DFT results

Ni6VGe (P4/mmm) was studied in r2SCAN, where its cohesive energy (E_coh) equals 4.77 eV atom⁻¹ and its electronic DOS g(EF) equals 0.588 per eV per atom.